Simulation summary

According to r2SCAN, Ti2CuHg (#99) has a shear modulus of 46 GPa and a Young's modulus of 122 GPa.